DFT results

Crystal, Space group, Case, expt., Method, Calculated energy band gap [eV]
Sn3Ge3S4Se8, -, sheet, -, r²SCAN+D3(BJ), 0.59
Y2Pt6Al, C2/m, "(001) surface, 6.0 Å film", -, optB88-vdW, 0.00
MgSc2Ni, P4/mmm, "(110) surface, 9.0 Å film", -, MGGAC, 0.00
V₇Co(100) surface, "I4/mmm, tetragonal", 4.1-Å-thick slab, -, HSE06, 0.00
LiScIrSb, F-43m, "(110) surface, 6.8 Å film", -, HISS, 0.00
MgHf₂C(112̄0) surface, "R3̄m, rhombohedral", 6.5-Å-thick slab, -, TM, 0.00
TaNbMoP₃, "Cm, monoclinic", -, -, PBEsol, 0.00
CaLaO₄(010) surface, "Cm, monoclinic", 4.0-Å-thick slab, -, AM05, 0.00
MgZrPd₂(110) surface, "P4/mmm, tetragonal", 4.5-Å-thick slab, -, PBEsol, 0.00
W₂IrPt(110) surface, "P4/mmm, tetragonal", 9.6-Å-thick slab, -, HSE12s, 0.00
ordered Mg₀.₂₅Hg₀.₂₅Zn₀.₅S, "R3m, rhombohedral", -, -, HSE06, 2.00
AgVF₆(100) surface, "C2/m, monoclinic", 7.8-Å-thick slab, -, HSEsol+SOC, 2.27
LiAg3Cl4, I-42m, -, -, HSE06, 3.42
ordered K₂.₅Rb₀.₅AuBr₂, "C2, monoclinic", -, -, r2SCAN, 3.72
L12 FePd₃(311) surface, -, 4.6-Å-thick slab, "bulk FePd3 (Pm-3m): band gap 0 eV (a metal, no gap)", HSE03, 0.00
Ru2Co3Ni, P3m1, "(11-20) surface, 7.8 Å film", -, HSE06, 0.00